rev-vdW-DF2 gives the CH3CH2O adsorbate on Ir(111) precovered with acetylacetonate (acac) at an areal density of 3.1 nm⁻² (1.61 nm² cell, acac: acetylacetonate) (remark: the layer has a lower arrangement that the search missed; the search may have missed a lower arrangement of the layer) a shortest O-Ir distance (adsorbate O, surface Ir) of 1.99 Å, a length of the longest C-H bond within the adsorbed species of 1.12 Å, a d(C–C) in the adsorbate of 1.52 Å and a r(C–O) within the adsorbate of 1.39 Å.